r2SCAN meta-GGA predicts that Pd substituting for Ir in AlCuIrMg [F-43m] (1 in 8) has a lattice parameter along the a axis of 6.066 Å, an average distance from the dopant site to its 8 nearest neighbors of 2.647 Å and an atomic volume change ΔΩ/Ω_0 of 0.448 %.
r2SCAN meta-GGA predicts that Ti substituting for Zr in Au6MgZr [C2/m] (1 in 4) has a lattice parameter along the a axis of 9.108 Å, a b of 4.186 Å, a lattice parameter c of 8.317 Å, an average distance from the dopant site to its 12 nearest neighbors of 2.888 Å and an atomic volume change ΔΩ/Ω_0 of -0.987 %.
GGA-PBEsol gives AlCo4La [P-6m2] a lattice parameter along the a axis of 5.116 Å and a lattice parameter c of 3.814 Å.
r²SCAN+rVV10 gives GeSb2SeTe3 [Pm] a lattice parameter along the a axis of 7.229 Å, a b of 4.188 Å, a lattice parameter c of 14.06 Å, a density of 6.165 g cm⁻³, an average distance from each atom to its closest neighbor of 2.899 Å and an interaxial angle β in the conventional cell of 100.2 degrees.
r2SCAN meta-GGA gives Pb substituting for Sn in CrRh6Sn [P4/mmm] (1 in 4) a lattice parameter along the a axis of 3.853 Å, a lattice parameter c of 7.736 Å, an average distance from the dopant site to its 12 nearest neighbors of 2.809 Å and an atomic volume change ΔΩ/Ω_0 of 0.656 %.
r²SCAN+D3(BJ) gives Pb substituting for Sn in Hf3S2Se8Sn2 [P-3m1] (1 in 6) a lattice parameter along the a axis of 3.757 Å, a lattice parameter c of 30.76 Å, an average distance from the dopant site to its 6 nearest neighbors of 2.728 Å and an atomic volume change ΔΩ/Ω_0 of 0.429 %.
r2SCAN meta-GGA gives Li substituting for Cu (site 3 of 3) in AlCu4Ge3Sr2 [C222] (1 in 12) a lattice parameter along the a axis of 5.967 Å, a b of 5.952 Å, a lattice parameter c of 10.45 Å, an average distance from the dopant site to its 5 nearest neighbors of 2.642 Å and an atomic volume change ΔΩ/Ω_0 of 1.118 %.
r2SCAN meta-GGA gives Hf3Co4Ge2Si2 [C2/m] a lattice parameter along the a axis of 7.483 Å, a b of 12.72 Å and a lattice parameter c of 3.742 Å.
HSE06 hybrid DFT gives Ir substituting for Co (site 1 of 2) in Ca3Co2O6 [R-3c] (1 in 8) a lattice parameter along the a axis of 9.037 Å, a lattice parameter c of 10.46 Å, an average distance from the dopant site to its 6 nearest neighbors of 2.094 Å and an atomic volume change ΔΩ/Ω_0 of 0.820 %.
r2SCAN meta-GGA gives Sb substituting for Te (site 2 of 4) in a sheet of MoTaTe4 (1 in 24) a lattice parameter along the a axis of 3.383 Å, a b of 6.507 Å, a thickness excluding van der Waals radii of 4.372 Å, an average distance from the dopant site to its 3 nearest neighbors of 2.853 Å and a ΔA_atom/A_atom of -0.259 %.
r2SCAN meta-GGA predicts that Zn3Zr2 [Cmcm] has a lattice parameter along the a axis of 3.286 Å, a b of 25.70 Å, a lattice parameter c of 4.211 Å, a density of 7.072 g cm⁻³, an average distance from each atom to its closest neighbor of 2.638 Å and a separation of the closest pair of atoms of 2.431 Å.
r2SCAN meta-GGA predicts that Fe substituting for Mn in MnNa2O6Te [R3] (1 in 4) has a lattice parameter along the a axis of 5.124 Å, a lattice parameter c of 15.83 Å, an average distance from the dopant site to its 6 nearest neighbors of 1.951 Å and an atomic volume change ΔΩ/Ω_0 of 0.473 %.
r2SCAN meta-GGA predicts that AuPt6W [P4/mmm] has a lattice parameter along the a axis of 3.975 Å and a lattice parameter c of 7.865 Å.
GGA-PBEsol predicts that a slab model of the (100) surface of CN2Sc6 (about 14 Å thick (on the ordered crystal's own axes)) has a lattice parameter along the a axis of 3.226 Å, a b of 6.510 Å, an average distance from each atom to its closest neighbor of 2.192 Å and a thickness excluding van der Waals radii of 11.44 Å.
r2SCAN meta-GGA gives RuAsO4 [I41md] a lattice parameter along the a axis of 6.345 Å and a lattice parameter c of 6.013 Å.
r2SCAN meta-GGA gives W substituting for Mo (14-fold site) in Mo5Cr4 [I4/mmm] (10% W) a lattice parameter along the a axis of 9.068 Å, a lattice parameter c of 3.041 Å, an average distance from the dopant site to its 14 nearest neighbors of 2.812 Å and an atomic volume change ΔΩ/Ω_0 of 0.085 %.